DFT results

crystal, system, method, remark, result
"hydroxylated α-cristobalite SiO₂(101) (single silanols, 4.9 OH/nm²)", "band of the symmetric C-H stretch of CH3 bonded to C (one mode per cell) at the reacting site after the step Hf-O-H* + ZnEt2 → Hf-O-ZnEt* + C2H6 (earlier: HfCl4 binds at O-H and loses Cl as HCl, then H2O replaces the grafted group's Cl with OH, releasing HCl (three times)), 1.6 nm² per periodic cell", rev-vdW-DF2, the product may have lower forms, average bond length for the stretching mode 1.105 Å
bare Ru(0001), "band of the C-O stretch of CO bonded to Ru (one mode per cell) at the reacting site after the step Ni(CO)4 → Ni(CO)3* + CO*, 1.0 nm² cell", r2SCAN+rVV10, the product may have lower forms, average bond length for the stretching mode 1.152 Å; Cartesian spring constant between the bonded atoms along the internuclear axis 98.1 eV/Å²
a-InGaZnO₄ with 6.9 surface OH sites per nm², "band of the O-H stretch of weakly hydrogen-bonded OH bonded to two Zn (one mode per cell) at the reacting site before the step O-HfCl3* + H2O → O-HfCl2(OH)* + HCl (earlier: HfCl4 binds at O-H and loses Cl as HCl), 1.2 nm² per periodic cell", rev-vdW-DF2, "one small patch, and a learned potential made the glass; other bonds also changed, which the equation doesn't show", average bond length for the stretching mode 0.978 Å
"dimerized Si(100) slab (2×1 reconstruction, one terminal H per dimer atom)", "band of the N-C stretch of CH2 bonded to C and N (mixed with the N-C stretch of CH3 bonded to N; the higher in wavenumber of 2 such; 3 modes per cell) at the reacting site after the step Si-H* + Hf(NEtMe)4 → Si-Hf(NEtMe)3* + HNEtMe, 1.2 nm² per periodic cell", DFT-PBEsol, the product may have lower forms, average bond length for the stretching mode 1.449 Å
β-Si₃N₄(0001) surface terminated with 6.0 NH₂ and 6.0 NH per nm², "band of the antisymmetric Hf-N stretch of NH2 bonded to Hf (mixed with the motion of the slab's own bonds; the higher in wavenumber of 2 such; one mode per cell) at the reacting site after the step N-H* + N-Hf(NH2)3* → (N)2Hf(NH2)2* + NH3 (earlier: HfCl4 binds at N-H and loses Cl as HCl, then NH3 replaces the grafted group's Cl with NH2, releasing HCl (three times)), 1.5 nm² per periodic cell", rev-vdW-DF2, the product may have lower forms, average bond length for the stretching mode 2.106 Å
hydroxylated m-HfO₂(1̄11) with 2.3 terminal and 2.3 bridging OH groups per nm², "band of the C-C stretch of CH3 bonded to C (mixed with the rock of CH3 bonded to C; the lower in wavenumber of 2 such; one mode per cell) at the reacting site after the step OH* + EtSH → SEt* + H2O, 1.3 nm² per periodic cell", DFT-PBEsol, the product may have lower forms, average bond length for the stretching mode 1.515 Å
"Si₀.₅Ge₀.₅(100) with each dimer bearing OH at its Si end and H at its Ge end, on alternating sides from dimer to dimer along the row", "band of the Hf-O stretch of O bonded to Hf and Si (mixed with the Si-O stretch of O bonded to Hf and Si; motion of the slab's own bonds; one mode per cell) at the reacting site after the step O-H* + HfCl4 → O-HfCl3* + HCl, 1.2 nm² per periodic cell", DFT-PBEsol, one random arrangement of the alloy; the product may have lower forms, average bond length for the stretching mode 1.884 Å